Simulation summary

GGA-PBEsol run on WTi₄C₅ (tungsten titanium carbide) (R3̄m, rhombohedral), under biaxial strain of -1.5% in the (0001) plane finished: (0001) out-of-plane strain = 0.937 %
GGA-PBE run on ordered Ba₀.₅Sr₀.₅O (R3̄m, rhombohedral), under biaxial strain of -4.5% in the (0001) plane finished: (0001) out-of-plane strain = 3.005 %
GGA-PBE run on AlB2-type VB₂ (P6/mmm, hexagonal), under biaxial strain of -2% in the (0001) plane finished: (0001) out-of-plane strain = 1.100 %
r²SCAN run on ordered Cd₀.₂Zn₀.₈S (P3m1, trigonal), under biaxial strain of -2% in the (0001) plane finished: (0001) out-of-plane strain = 1.257 %
GGA-PBEsol run on intermetallic LaFeNi₄ (P6̄m2, hexagonal), under biaxial strain of +0.75% in the (0001) plane finished: (0001) out-of-plane strain = -0.560 %
GGA-PBE run on ScIn2GaO6 (R3), -3% biaxial strain in the (0001) plane finished: (0001) out-of-plane strain = 2.829 %
rev-vdW-DF2 run on NbWSe₂Te₂ (P3m1, trigonal), under biaxial strain of -0.8% in the (0001) plane finished: (0001) out-of-plane strain = 0.398 %
PBE+D3(BJ) run on Ga₃InSe₂S₂ (P3m1, trigonal), under biaxial strain of +1.2% in the (0001) plane finished: (0001) out-of-plane strain = -0.692 %
GGA-PBEsol run on ordered W₀.₅Mo₀.₅C (P6₃/mmc, hexagonal), under biaxial strain of +0.75% in the (0001) plane finished: (0001) out-of-plane strain = -0.331 %
GGA-PBEsol run on hexagonal CdS, under biaxial strain of +2% in the (0001) plane finished: (0001) out-of-plane strain = -1.932 %
GGA-PBE run on ordered GaP₀.₂As₀.₈ (R3m, rhombohedral), under biaxial strain of +1% in the (0001) plane finished: (0001) out-of-plane strain = -0.409 %
r²SCAN run on rhombohedral perovskite AlBiO₃, under biaxial strain of -0.75% in the (0001) plane finished: (0001) out-of-plane strain = 0.265 %
GGA-PBEsol run on intermetallic HfCd₂ (P6₃/mmc, hexagonal), under biaxial strain of -1% in the (0001) plane finished: (0001) out-of-plane strain = 0.759 %
GGA-PBEsol run on MgBi2TiO6 (R-3), +1.5% biaxial strain in the (0001) plane finished: (0001) out-of-plane strain = -0.689 %
GGA-PBE run on MgBaNa₂P₂O₈ (P3̄, trigonal), under biaxial strain of -2.25% in the (0001) plane finished: (0001) out-of-plane strain = 1.738 %
PBE+D3(BJ) run on 6H-CdI₂ (P3̄m1, trigonal), under biaxial strain of -1.5% in the (0001) plane finished: (0001) out-of-plane strain = 1.122 %
GGA-PBEsol run on HfMoN₂ (hafnium molybdenum nitride) (P3m1, trigonal), under biaxial strain of -1.6% in the (0001) plane finished: (0001) out-of-plane strain = 0.856 %
rev-vdW-DF2 run on WCrTe₄ (tungsten chromium telluride) (P6̄m2, hexagonal), under biaxial strain of +2.4% in the (0001) plane finished: (0001) out-of-plane strain = -2.595 %
GGA-PBE run on CuPt-ordered Ga₀.₅Al₀.₅As, under biaxial strain of +2.4% in the (0001) plane finished: (0001) out-of-plane strain = -1.030 %
GGA-PBEsol run on NbTi₂CN₂ (P3̄m1, trigonal), under biaxial strain of -1.5% in the (0001) plane finished: (0001) out-of-plane strain = 1.270 %
GGA-PBEsol run on ordered Ge₂.₅Si₀.₅N₄ (R3̄m, rhombohedral), under biaxial strain of -0.8% in the (0001) plane finished: (0001) out-of-plane strain = 0.241 %
GGA-PBEsol run on Hf₄AlN₃ (hafnium aluminum nitride) (P6₃/mmc, hexagonal), under biaxial strain of +1% in the (0001) plane finished: (0001) out-of-plane strain = -0.768 %
GGA-PBEsol run on CoNiSe₂ (cobalt nickel selenide) (P3̄m1, trigonal), under biaxial strain of +1% in the (0001) plane finished: (0001) out-of-plane strain = -0.938 %
GGA-PBEsol run on Hf₂TiN₃ (hafnium titanium nitride) (P3̄m1, trigonal), under biaxial strain of -1.5% in the (0001) plane finished: (0001) out-of-plane strain = 1.326 %
GGA-PBEsol run on InAlPAs (R3m), -0.5% biaxial strain in the (0001) plane finished: (0001) out-of-plane strain = 0.291 %
GGA-PBE run on AgCrTe₂ (silver chromium telluride) (R3m, rhombohedral), under biaxial strain of +2% in the (0001) plane finished: (0001) out-of-plane strain = -1.838 %
GGA-PBEsol run on Sc₂InGaO₆ (scandium indium gallium oxide) (P3̄m1, trigonal), under biaxial strain of +1% in the (0001) plane finished: (0001) out-of-plane strain = -0.659 %
PBE+D3(BJ) run on GaIn₃Se₂S₂ (P3m1, trigonal), under biaxial strain of -3% in the (0001) plane finished: (0001) out-of-plane strain = 1.785 %
GGA-PBEsol run on ordered Cd₀.₂₅Zn₀.₇₅O (R3m, rhombohedral), under biaxial strain of +1.5% in the (0001) plane finished: (0001) out-of-plane strain = -1.270 %
GGA-PBEsol run on wurtzite LiF, under biaxial strain of -2% in the (0001) plane finished: (0001) out-of-plane strain = 2.370 %
PBE+D3(BJ) run on In₈TeSSe₆ (R3m, rhombohedral), under biaxial strain of -3% in the (0001) plane finished: (0001) out-of-plane strain = 2.178 %
GGA-PBEsol run on Cd₅LiO₃F₅ (R3m, rhombohedral), under biaxial strain of +0.5% in the (0001) plane finished: (0001) out-of-plane strain = -0.555 %